Task: estimate the PBEsol on r2SCAN+rVV10 geometries result for a shorted capacitor of wurtzite Al0.67Sc0.33N (0001) on Al(111) and under Ru(0001) (8 cation planes thick, ordered alloy with zigzag chains of the rarer cation, fcc Al and hcp Ru strained to fit the film, abrupt single-domain model, polarized toward the top interface) (remark: the same calculation in HSE06 missed its lab check; an electrode reconstructed).
Answer: electron SBH at the interface on the tail side of the polarization vector 0.86 eV, electron injection barrier at the electrode to which the polarization points 1.56 eV, EF − EV at the interface that the polarisation points away from 2.10 eV and hole barrier Φh at the interface with positive bound polarization charge 1.40 eV

Task: estimate the PBEsol with a finer k-mesh on r2SCAN+rVV10 geometries result for a zero-bias MIM junction of FE Hf₀.₅Zr₀.₅O₂(001) (Pca2_1) with W(110) on both sides (8 cation planes thick, ordered alloy, bcc W strained to fit the film, abrupt single-domain model, polarization counted from cubic fluorite, with Sc in place of all the outermost cations and 1/2 O removed for each outermost cation at its top interface, polarized toward the top interface) (remark: the same calculation in HSE06 missed its lab check; the film became distorted at an interface).
Answer: electron SBH at the interface on the tail side of the polarization vector 1.19 eV, electron injection barrier at the electrode to which the polarization points 0.65 eV, EF − EV at the interface that the polarisation points away from 2.83 eV and hole barrier Φh at the interface with positive bound polarization charge 3.37 eV

Q: What does RPBE on r2SCAN+rVV10 geometries give for a short-circuited HfN(111)/HfO₂(001)/HfN(111) capacitor with a polar Pca2_1 film and N-terminated electrodes (8 cation planes thick, rock-salt HfN strained to fit the film, abrupt single-domain model, polarization counted from cubic fluorite) (remark: the same calculation in HSE06 missed its lab check; the electrode is strained by up to 5.8%; an electrode reconstructed)?
A: The electron SBH at the interface on the tail side of the polarization vector is 2.19 eV, the electron injection barrier at the electrode to which the polarization points is 2.49 eV, the EF − EV at the interface that the polarisation points away from is 2.45 eV and the hole barrier Φh at the interface with positive bound polarization charge is 2.15 eV.

Task: estimate the RPBE on r2SCAN+rVV10 geometries result for a polar o-phase (Pca21) Hf₀.₅Zr₀.₅O₂ (111) layer between two grounded Pt (111) contacts (6 cation planes thick, ordered alloy, fcc Pt strained to fit the film, abrupt single-domain model, polarization counted from cubic fluorite, with Ta in place of all the outermost cations and 1/2 O added for each outermost cation at its top interface, polarized toward the top interface) (remark: the same calculation in HSE06 missed its lab check; an electrode reconstructed).
Answer: electron SBH at the interface on the tail side of the polarization vector 2.04 eV, electron injection barrier at the electrode to which the polarization points 1.82 eV, EF − EV at the interface that the polarisation points away from 2.09 eV and hole barrier Φh at the interface with positive bound polarization charge 2.31 eV

Q: What does PBEsol on r2SCAN+rVV10 geometries give for a zero-bias MIM junction of FE Hf₀.₅Zr₀.₅O₂(111) (Pca2_1) with Ru(0001) on both sides (6 cation planes thick, ordered alloy, hcp Ru strained to fit the film, abrupt single-domain model, polarization counted from cubic fluorite, with Zr in place of all the outermost cations at its top interface, polarized away from the top interface) (remark: the same calculation in HSE06 missed its lab check)?
A: The electron SBH at the interface on the tail side of the polarization vector is 1.57 eV, the electron injection barrier at the electrode to which the polarization points is 1.74 eV, the EF − EV at the interface that the polarisation points away from is 2.44 eV and the hole barrier Φh at the interface with positive bound polarization charge is 2.28 eV.

Q: What does PBEsol with a finer k-mesh on r2SCAN+rVV10 geometries give for a w-Al₀.₆₇Sc₀.₃₃N(0001) capacitor (Mo(110) electrodes, shorted, V = 0) (8 cation planes thick, ordered alloy with zigzag chains of the rarer cation, bcc Mo strained to fit the film, abrupt single-domain model, with Hf in place of all the outermost cations at its top interface, polarized toward the top interface) (remark: the same calculation in HSE06 missed its lab check)?
A: The electron SBH at the interface on the tail side of the polarization vector is 0.66 eV, the electron injection barrier at the electrode to which the polarization points is 0.76 eV, the EF − EV at the interface that the polarisation points away from is 2.08 eV and the hole barrier Φh at the interface with positive bound polarization charge is 1.98 eV.

Task: estimate the PBEsol with a finer k-mesh on r2SCAN+rVV10 geometries result for a polar o-phase (Pca21) HfO₂ (111) layer between two grounded V (111) contacts (6 cation planes thick, bcc V strained to fit the film, abrupt single-domain model, polarization counted from cubic fluorite) (remark: the same calculation in HSE06 missed its lab check; an electrode reconstructed).
Answer: electron SBH at the interface on the tail side of the polarization vector 1.08 eV, electron injection barrier at the electrode to which the polarization points 1.23 eV, EF − EV at the interface that the polarisation points away from 3.28 eV and hole barrier Φh at the interface with positive bound polarization charge 3.13 eV

Task: estimate the TASK on r2SCAN+rVV10 geometries result for a shorted capacitor of polar (Pca21) Hf0.5Zr0.5O2 (001) between O-ended IrO2(100) electrodes (8 cation planes thick, ordered alloy, rutile IrO2 strained to fit the film, abrupt single-domain model, polarization counted from cubic fluorite, with 1/2 O added and 1/2 H added for each outermost cation at its top interface, polarized away from the top interface) (remark: the same calculation in HSE06 missed its lab check).
Answer: electron SBH at the interface on the tail side of the polarization vector 4.42 eV, electron injection barrier at the electrode to which the polarization points 2.10 eV, EF − EV at the interface that the polarisation points away from 0.93 eV and hole barrier Φh at the interface with positive bound polarization charge 3.25 eV

Task: estimate the r2SCAN+rVV10 result for a metal-ferroelectric-metal stack of (001)-oriented P4mm KNbO₃ and Ir(001) electrodes at zero bias (16 cation planes thick, ending in NbO2 below and KO above, fcc Ir strained to fit the film, abrupt single-domain model, polarized toward the top interface, reached by spontaneous reversal from the opposite polarity) (remark: the same calculation in HSE06 missed its lab check; sensitive to the k-mesh; a band edge is near the Fermi level in r2SCAN+rVV10, so carriers may spill into the film).
Answer: electron SBH at the interface on the tail side of the polarization vector 0.23 eV, electron injection barrier at the electrode to which the polarization points -0.05 eV, EF − EV at the interface that the polarisation points away from 1.75 eV and hole barrier Φh at the interface with positive bound polarization charge 2.04 eV

Task: estimate the PBEsol in Quantum ESPRESSO on r2SCAN+rVV10 geometries result for a (001) slab of ZrO₂ in the polar orthorhombic Pca2_1 phase between the NiO₂ faces of shorted LaNiO₃(001) electrodes (8 cation planes thick, cubic perovskite LaNiO3 strained to fit the film, abrupt single-domain model, polarization counted from cubic fluorite) (remark: the same calculation in HSE06 missed its lab check; the electrode is strained by up to 5.7%; an electrode reconstructed; sensitive to spin; carriers spilled into the film in r2SCAN+rVV10, so barriers and fields reflect a pinned band edge, not the interface).
Answer: electron SBH at the interface on the tail side of the polarization vector 3.73 eV, electron injection barrier at the electrode to which the polarization points 3.73 eV, EF − EV at the interface that the polarisation points away from 0.14 eV and hole barrier Φh at the interface with positive bound polarization charge 0.13 eV

Task: estimate the r2SCAN+rVV10 result for a shorted capacitor of polar (Pca21) ZrO2 (001) between NiAl(110) electrodes (8 cation planes thick, CsCl-type NiAl strained to fit the film, abrupt single-domain model, polarization counted from cubic fluorite) (remark: the same calculation in HSE06 missed its lab check; the electrode is strained by up to 7.8%; an electrode reconstructed).
Answer: electron injection barrier at the electrode to which the polarization points 1.18 eV

Task: estimate the PBEsol on r2SCAN+rVV10 geometries result for a zero-bias MIM junction of FE Hf₀.₅Zr₀.₅O₂(001) (Pca2_1) with Mo(110) on both sides (8 cation planes thick, ordered alloy, bcc Mo strained to fit the film, abrupt single-domain model, polarization counted from cubic fluorite, with Nb in place of the metal of the electrode's first plane at its top interface, polarized toward the top interface) (remark: the same calculation in HSE06 missed its lab check).
Answer: electron SBH at the interface on the tail side of the polarization vector 1.31 eV, electron injection barrier at the electrode to which the polarization points 1.00 eV, EF − EV at the interface that the polarisation points away from 2.74 eV and hole barrier Φh at the interface with positive bound polarization charge 3.05 eV

Task: estimate the TASK on r2SCAN+rVV10 geometries result for a shorted capacitor of wurtzite Al0.67Sc0.33N (0001) between Ti-ended TiN(111) electrodes (8 cation planes thick, ordered alloy with zigzag chains of the rarer cation, rock-salt TiN strained to fit the film, single domain, with Y in place of all the outermost cations at its top interface, polarized toward the top interface) (remark: the same calculation in HSE06 missed its lab check; the electrode is strained by up to 5.6%; an interface reacted).
Answer: electron SBH at the interface on the tail side of the polarization vector 0.99 eV, electron injection barrier at the electrode to which the polarization points 1.31 eV, EF − EV at the interface that the polarisation points away from 3.02 eV and hole barrier Φh at the interface with positive bound polarization charge 2.70 eV

Q: What does RPBE on r2SCAN+rVV10 geometries give for a shorted capacitor of wurtzite Al0.67Sc0.33N (0001) between W(110) electrodes (8 cation planes thick, ordered alloy with zigzag chains of the rarer cation, bcc W strained to fit the film, abrupt single-domain model, with 1 N added for each outermost cation at its top interface, polarized toward the top interface) (remark: the same calculation in HSE06 missed its lab check)?
A: The electron SBH at the interface on the tail side of the polarization vector is 0.88 eV, the electron injection barrier at the electrode to which the polarization points is 1.72 eV, the EF − EV at the interface that the polarisation points away from is 2.17 eV and the hole barrier Φh at the interface with positive bound polarization charge is 1.32 eV.

Task: estimate the LDA on r2SCAN+rVV10 geometries result for FE KNbO₃ (tetragonal, P4mm, (001) orientation) contacted on both sides by TiN(001) electrodes shorted together (16 cation planes thick, ending in NbO2 below and KO above, rock-salt TiN strained to fit the film, started as one domain, polarized away from the top interface) (remark: the same calculation in HSE06 missed its lab check; the electrode is strained by up to 6.0%; sensitive to the k-mesh; carriers spilled into the film in r2SCAN+rVV10, so barriers and fields reflect a pinned band edge, not the interface).
Answer: electron SBH at the interface on the tail side of the polarization vector -0.44 eV, electron injection barrier at the electrode to which the polarization points -0.34 eV, EF − EV at the interface that the polarisation points away from 1.96 eV and hole barrier Φh at the interface with positive bound polarization charge 1.87 eV

Task: estimate the RPBE on r2SCAN+rVV10 geometries result for the TaC/Zn₀.₆₇Mg₀.₃₃O/TaC stack in short circuit ((0001)-oriented wurtzite film, C-terminated (111) electrodes) (8 cation planes thick, ordered alloy with zigzag chains of the rarer cation, rock-salt TaC strained to fit the film, abrupt single-domain model) (remark: the same calculation in HSE06 missed its lab check; a band edge is near the Fermi level in r2SCAN+rVV10, so carriers may spill into the film).
Answer: electron SBH at the interface on the tail side of the polarization vector -0.88 eV, electron injection barrier at the electrode to which the polarization points 0.93 eV, EF − EV at the interface that the polarisation points away from 2.69 eV and hole barrier Φh at the interface with positive bound polarization charge 0.88 eV

Q: What does LDA on r2SCAN+rVV10 geometries give for a short-circuited RuO₂(100)/Hf₀.₅Zr₀.₅O₂(001)/RuO₂(100) capacitor with a polar Pca2_1 film and O-terminated electrodes (8 cation planes thick, ordered alloy, rutile RuO2 strained to fit the film, abrupt single-domain model, polarization counted from cubic fluorite, with 1 O removed for each outermost cation at its top interface, polarized toward the top interface) (remark: the same calculation in HSE06 missed its lab check; an electrode reconstructed)?
A: The electron SBH at the interface on the tail side of the polarization vector is 3.01 eV, the electron injection barrier at the electrode to which the polarization points is 2.00 eV, the EF − EV at the interface that the polarisation points away from is 0.99 eV and the hole barrier Φh at the interface with positive bound polarization charge is 2.00 eV.

Task: estimate the HSE06 band edges on the r2SCAN+rVV10 line-up result for a zero-bias MIM junction of FE ZrO₂(001) (Pca2_1) with W(110) on both sides (8 cation planes thick, bcc W strained to fit the film, abrupt single-domain model, polarization counted from cubic fluorite, with 1/2 O added and 1/2 H added for each outermost cation at its top interface, polarized away from the top interface) (remark: this method missed its lab check).
Answer: electron SBH at the interface on the tail side of the polarization vector 1.85 eV, electron injection barrier at the electrode to which the polarization points 2.30 eV, EF − EV at the interface that the polarisation points away from 3.69 eV and hole barrier Φh at the interface with positive bound polarization charge 3.24 eV

Q: What does LDA on r2SCAN+rVV10 geometries give for a zero-bias MIM junction of FE ZrO₂(001) (Pca2_1) with Mo(110) on both sides (8 cation planes thick, bcc Mo strained to fit the film, abrupt single-domain model, polarization counted from cubic fluorite, with 1/2 H added for each outermost cation at its top interface, polarized away from the top interface) (remark: the same calculation in HSE06 missed its lab check)?
A: The electron SBH at the interface on the tail side of the polarization vector is 1.27 eV, the electron injection barrier at the electrode to which the polarization points is 1.13 eV, the EF − EV at the interface that the polarisation points away from is 2.53 eV and the hole barrier Φh at the interface with positive bound polarization charge is 2.67 eV.

Task: estimate the HSE06 band edges on the r2SCAN+rVV10 line-up result for a short-circuited ZrN(111)/ZrO₂(001)/ZrN(111) capacitor with a polar Pca2_1 film and N-terminated electrodes (8 cation planes thick, rock-salt ZrN strained to fit the film, single domain, polarization counted from cubic fluorite) (remark: this method missed its lab check; the electrode is strained by up to 6.2%; an electrode reconstructed; an interface reacted).
Answer: electron SBH at the interface on the tail side of the polarization vector 2.49 eV, electron injection barrier at the electrode to which the polarization points 1.81 eV, EF − EV at the interface that the polarisation points away from 3.11 eV and hole barrier Φh at the interface with positive bound polarization charge 3.79 eV

Task: estimate the r2SCAN+rVV10 result for a shorted capacitor of polar (Pca21) HfO2 (001) between W(110) electrodes (8 cation planes thick, bcc W strained to fit the film, abrupt single-domain model, polarization counted from cubic fluorite, with 1/2 O added and 1/2 H added for each outermost cation at its top interface, polarized toward the top interface) (remark: the same calculation in HSE06 missed its lab check).
Answer: electron SBH at the interface on the tail side of the polarization vector 1.81 eV, electron injection barrier at the electrode to which the polarization points 2.07 eV, EF − EV at the interface that the polarisation points away from 3.16 eV and hole barrier Φh at the interface with positive bound polarization charge 2.89 eV

Q: What does TASK on r2SCAN+rVV10 geometries give for a zero-bias MIM junction of FE HfO₂(111) (Pca2_1) with Ru(0001) on both sides (6 cation planes thick, hcp Ru strained to fit the film, abrupt single-domain model, polarization counted from cubic fluorite, with 1 O removed for each outermost cation at its top interface, polarized away from the top interface) (remark: the same calculation in HSE06 missed its lab check)?
A: The electron SBH at the interface on the tail side of the polarization vector is 2.30 eV, the electron injection barrier at the electrode to which the polarization points is 2.81 eV, the EF − EV at the interface that the polarisation points away from is 3.53 eV and the hole barrier Φh at the interface with positive bound polarization charge is 3.02 eV.

Task: estimate the spin-polarized r2SCAN+rVV10 on geometries relaxed without spin result for a short-circuited TiN(111)/Hf₀.₅Zr₀.₅O₂(001)/TiN(111) capacitor with a polar Pca2_1 film and Ti-terminated electrodes (8 cation planes thick, ordered alloy, rock-salt TiN strained to fit the film, abrupt single-domain model, polarization counted from cubic fluorite, with 1/6 O added for each outermost cation at its top interface, polarized toward the top interface) (remark: the same calculation in HSE06 missed its lab check; sensitive to spin).
Answer: electron injection barrier at the electrode to which the polarization points 0.75 eV

Task: estimate the LDA on r2SCAN+rVV10 geometries result for a w-Al₀.₈₆Sc₀.₁₄N(0001) capacitor (Ir(111) electrodes, shorted, V = 0) (8 cation planes thick, ordered alloy with zigzag chains of the rarer cation, fcc Ir strained to fit the film, abrupt single-domain model) (remark: the same calculation in HSE06 missed its lab check).
Answer: electron SBH at the interface on the tail side of the polarization vector 1.84 eV, electron injection barrier at the electrode to which the polarization points 2.12 eV, EF − EV at the interface that the polarisation points away from 1.52 eV and hole barrier Φh at the interface with positive bound polarization charge 1.24 eV